Computed values

With GGA-PBEsol, we obtain for the band of the antisymmetric N-H stretch of weakly hydrogen-bonded NH2 bonded to Si (one mode per cell) at the reacting site after the step N-H* + Hf(NEtMe)4 → N-Hf(NEtMe)3* + HNEtMe on NH2/NH-terminated β-Si3N4(0001) (6.0 NH2 nm⁻², 6.0 NH nm⁻²) (1.5 nm² cell) (remark: not checked against measurements; the product may have lower forms; rough, from few k-points) an infrared band strength per cell, summed over the two in-plane axes of 27 km/mol.
Calculations on the H-Ca pair (H_i–Ca_Al) in α-alumina in #167 (charge +1, spin 1/2, about C1 symmetry, nucleus: Al with 6 O at 1.85 to 1.98 Å, 1.87 Å from the atom with the most spin) with r2SCAN on HSE06 geometries (remark: the isotropic part lacks core polarization) yield a ²⁷Al isotropic hyperfine coupling constant of -12.2 MHz and a ²⁷Al anisotropic hyperfine constant b (A∥ = a + 2b) of 0.68 MHz.